We ran DFT-PBEsol on Nb3 Pt6 V1 Zn2 (space group No. 107) and found that its bulk modulus is 234 GPa.

When Si1 Sn1 Sr1 Zn2 (space group No. 107) is calculated with DFT-PBEsol, the volume is 21.2 Å³ per atom.

When Cs2 Ga1 O4 Sc1 (space group No. 10) is calculated with DFT (r2SCAN), the lowest optical phonon at the zone centre (negative if imaginary) is 14.66 cm⁻¹, the mean electronic relative permittivity is 4.317 and the long-wavelength refractive index (mean over directions) is 2.078.

We ran DFT-PBEsol on C2 Ge2 Ta1 V3 (space group No. 156) and found that its elastic constant C33 is 301.2 GPa, its elastic constant C44 is 162.9 GPa, its Poisson's ratio (Hill average) is 0.273, its longitudinal speed of sound in a polycrystal is 6.378 km/s, its transverse speed of sound in a polycrystal is 3.565 km/s and its elastic Debye temperature is 513.8 K.